DFT results

hydroxylated monoclinic HfO2(-111), with 2.3 terminal OH and 2.3 bridging OH per nm², reaction O-H* + AlMeCl2 → O-AlCl2* + CH4 (first ligand exchange), 1.31 nm² cell by r2SCAN+rVV10 → highest occupied level of the slab (before the step, relative to vacuum) -7.02 eV, lowest unoccupied level of the slab (before the step, relative to vacuum) -2.18 eV, change in the cell's outward dipole (at the transition state, from the surface before the step) -0.14 e Å